Computed values

Within r²SCAN, a Si dangling bond (backed by three C) with added OH near the interface of SiO2 on the polar faces of 4H-SiC (model 2) (0.8 Å into the 4H-SiC from interface 1, the Si face, (0001), of 4H-SiC against SiO2) (remark: one site in one model; its depth differs with its charge; this method missed its lab check) is found to have a length of the O-H bond, charge 0 of 0.963 Å, a harmonic-approximation O-H stretch wavenumber ν̃ at q = 0 of 3681 cm^-1, an anharmonic O–H stretch-mode frequency at charge state 0 of 3448 cm^-1, a harmonic ω(O-D) at charge state 0 of 2680 cm^-1 and an anharmonic fundamental O–²H stretch wavenumber, charge state 0 of 2556 cm^-1.